Calculated properties

We ran transition-state theory on RPBE//r2SCAN+rVV10 on the reaction Si2H6(g) + H* → Si2H5* + H2(g) (exchange with a surface group; the molecule's Si atom gives one of its own H atoms to the leaving group, and takes the surface's) at a surface Si atom on hydrogen-covered silicon (110) surface (A = 1.25 nm² per surface cell) (remark: not checked against measurements) and found that its log₁₀ of the rate of crossing the barrier from the gas, per free site, in s⁻¹, at p = 1 Torr and T = 400 °C is -12.8, its log₁₀ of the rate of crossing the barrier from the gas, per free site, in s⁻¹, at p = 1 Torr and T = 600 °C is -8.9, its log₁₀ of the rate of crossing the barrier from the gas, per free site, in s⁻¹, at p = 1 Torr and T = 800 °C is -6.4 and its log₁₀ of the rate of crossing the barrier from the gas, per free site, in s⁻¹, at p = 1 Torr and T = 1000 °C is -4.6.